{"formula": "AlIn2Sb2As(100) surface", "sg": "Imm2", "case": "t_film = 8.8 Å", "xc": "DFT-PBE", "CBM depth below vacuum [eV]": 3.8}
{"formula": "TiPbCl6", "sg": "R3", "xc": "DFT (LDA)", "hole eff. mass (directional harmonic avg.) [m_e]": 1.708}